| crystal | case | method | ΔZPE_ads before reaction [eV] | zero-point energy correction to the reaction energy from the separated reactants to the separated products [eV] |
|---|---|---|---|---|
| H-passivated AlN(0001), except at the reaction site | reaction H2(g) + C2H5* → H* + C2H6(g) (exchange with a surface group; the molecule's H atom bonds to the surface group's C atom, and the rest of the molecule stays on the surface) at a surface Al atom, fractional H surface coverage 0.75, Al-H at a neighbouring site, slab supercell with 1.00 nm² surface area per side | r²SCAN+rVV10 | 0.11 | 0.19 |